Ca1 Ni1 O6 Si2 [C2/c] by r2SCAN+U -> calculated minimum direct energy gap 4.77 eV